Cr3Rh4Ir [I4/mmm] was studied in DFT-r2SCAN, where its magnitude of the Rh spin magnetic moment with spin-orbit coupling equals 0.21 Bohr magnetons and its magnitude of the Ir spin magnetic moment with spin-orbit coupling equals 0.51 Bohr magnetons.